Calculated properties

| crystal | space group | method | remark | result |
|---|---|---|---|---|
| BaI$_{3}$K | Cmcm | DFT (PBEsol) | - | hole mass (harmonic mean over directions) 1.136 m_e; highest zone-centre vibration of the computed cell 113.3 cm⁻¹ |
| BCsN$_{2}$Na$_{2}$ | I4/mmm | TASK | doubtful | hole mass (harmonic mean over directions) 3.597 m_e |
| CuKMgS$_{2}$ | P2/c | DFT (LDA) | - | hole mass (harmonic mean over directions) 1.370 m_e |
| SrSnWO6 | P312 | DFT (r2SCAN) | doubtful | hole mass (harmonic mean over directions) 6.044 m_e |
| CdHg$_{4}$S$_{8}$Zn$_{3}$ | P3m1 | DFT (r2SCAN) | - | hole mass (harmonic mean over directions) 0.325 m_e |
| IrLiPbZr | F$\bar{4}$3m | mTASK | - | hole mass (harmonic mean over directions) 0.570 m_e |
| AgI$_{5}$Zn$_{2}$ | P1 | DFT (PBEsol) | doubtful: it relaxed to a cell whose proportions differ from the given one's by over 8% | hole mass (harmonic mean over directions) 2.035 m_e; shear modulus (Hill average) 5.80 GPa; Young's modulus (Hill average) 13.96 GPa; highest zone-centre vibration of the computed cell 208.6 cm⁻¹; Poisson's ratio (Hill average) 0.202; longitudinal speed of sound in a polycrystal 1.770 km/s |
| AgBr$_{6}$CaLiPb | R3 | AM05 | - | hole mass (harmonic mean over directions) 3.286 m_e |